DFT results

## Co₃IrRu₂Ta₂ (C2/m)
HSE06 results
heat of formation: -0.07 eV per atom

## MgSb₂ (I4₁22)
rMS-RPBEl results
electron effective mass m*: 0.20 m_e

## Ga₂Sc (P6/mmm)
BEEF-vdW results
remark: without LO-TO splitting
maximum zone-center phonon frequency (no LO-TO splitting): 224 cm^-1

## Mo₂PtReS₈ (P6̄m2)
LDA results
remark: doubtful: it includes the strain energy of another functional's geometry
heat of formation: -0.57 eV per atom